DFT results

| compound | space group | system | functional | remark | result |
|---|---|---|---|---|---|
| OsMnSi2 | P2_1, #4 | under 3 GPa | mTASK | - | N(E) within ~0.2 eV of EF 0.173 states/eV per atom; spin polarization around the Fermi energy -79.20 %; largest on-site spin moment 3.129 μB |
| Mg3RuPd2Pb3 | P-62m | on the lattice of Mg3RuPd2Sn3 | HSE06 | - | N(E) within ~0.2 eV of EF 0.344 states/eV per atom |
| Al2AgPd6 | Fmmm, #69 | - | LDA | - | N(E) within ~0.2 eV of EF 0.359 states/eV per atom |
| Pd3Cu2 | R-3m | - | HSE06 | - | N(E) within ~0.2 eV of EF 0.734 states/eV per atom |
| ordered W0.8Mo0.2N | P-6m2, #187 | - | revTPSS | - | N(E) within ~0.2 eV of EF 0.530 states/eV per atom |
| B2 VRu | Pm-3m | at 16 GPa | vdW-DF-cx | - | N(E) within ~0.2 eV of EF 1.497 states/eV per atom; average Fermi velocity 3.305 10⁵ m/s |
| EuPd2Si2 | P4/nmm | - | LDA | - | N(E) within ~0.2 eV of EF 1.382 states/eV per atom; spin polarization around the Fermi energy 67.49 %; largest on-site spin moment 6.571 μB |
| CuFe2Ta3 | P4/mmm, #123 | - | LDA | - | N(E) within ~0.2 eV of EF 0.825 states/eV per atom; spin polarization around the Fermi energy 37.02 %; largest on-site spin moment 0.894 μB |
| NbVCN | C2/m, #12 | under 12 GPa | mBEEF | - | N(E) within ~0.2 eV of EF 0.353 states/eV per atom |
| Sc2C | P-3m1 | -1.5% biaxial strain in the (0001) plane | HSEsol | - | N(E) within ~0.2 eV of EF 0.516 states/eV per atom; average Fermi velocity 2.728 10⁵ m/s; energy difference ΔE with respect to the unstrained lattice 6.767 meV atom⁻¹; half-trace of the in-plane stress tensor (compression negative) -4.301 GPa |
| PbGeTe6 | P4/mmm, #123 | (110)-plane biaxial strain: +2.4% | HSE06 | - | N(E) within ~0.2 eV of EF 0.319 states/eV per atom |
| Sn2Hf | Cmcm, #63 | - | r²SCAN-L | - | N(E) within ~0.2 eV of EF 0.360 states/eV per atom |
| TiWS4 | Cm, #8 | - | GFN1-xTB (tight binding) | doubtful: it relaxed to a cell whose proportions differ from the given one's by over 8% | N(E) within ~0.2 eV of EF 0.555 states/eV per atom; modulus of rigidity (Hill average) 22.16 GPa; VRH-averaged elastic modulus E 58.13 GPa; ν_VRH 0.312 |
| ScTi2N | R3m, #160 | - | optPBE-vdW | - | N(E) within ~0.2 eV of EF 0.985 states/eV per atom; average Fermi velocity 1.758 10⁵ m/s |
| RuGe | Pnma, #62 | - | r2SCAN | - | N(E) within ~0.2 eV of EF 0.774 states/eV per atom |
| Ag6Au2Sb | Immm, #71 | - | r2SCAN | doubtful | N(E) within ~0.2 eV of EF 0.241 states/eV per atom |
| NbW2AgAl5 | C2 | - | WC | - | N(E) within ~0.2 eV of EF 0.545 states/eV per atom |
| SrHg4As2 | R-3m, #166 | - | r2SCAN | - | N(E) within ~0.2 eV of EF 0.284 states/eV per atom |
| ScVSb | I4/mmm | - | r2SCAN | - | N(E) within ~0.2 eV of EF 0.800 states/eV per atom; modulus of rigidity (Hill average) 57.49 GPa; VRH-averaged elastic modulus E 146.6 GPa; elastic stiffness coefficient c11 151.4 GPa; elastic stiffness coefficient c12 81.98 GPa; elastic stiffness coefficient c13 79.60 GPa |
| NbHfO4 | I-4m2, #119 | - | PBEsol | - | N(E) within ~0.2 eV of EF 0.805 states/eV per atom |
| Ca3Ag2Ga | P4/mmm | -1% biaxial strain in the (100) plane | r2SCAN | - | N(E) within ~0.2 eV of EF 0.571 states/eV per atom; energy difference ΔE with respect to the unstrained lattice 1.449 meV atom⁻¹; half-trace of the in-plane stress tensor (compression negative) -0.866 GPa |
| Al5Ni2Ru3 | P2/m, #10 | (001)-plane biaxial strain: -0.75% | r2SCAN | - | N(E) within ~0.2 eV of EF 0.210 states/eV per atom; energy difference ΔE with respect to the unstrained lattice 1.807 meV atom⁻¹; half-trace of the in-plane stress tensor (compression negative) -2.957 GPa |
| PtHf3 | Cmcm, #63 | in the Hf3Co lattice | r2SCAN | - | N(E) within ~0.2 eV of EF 0.992 states/eV per atom |
| GaCoFeRu | F-43m, #216 | - | r²SCAN+rVV10 | - | N(E) within ~0.2 eV of EF 0.551 states/eV per atom; average Fermi velocity 3.259 10⁵ m/s; spin polarization around the Fermi energy -35.94 %; largest on-site spin moment 3.052 μB |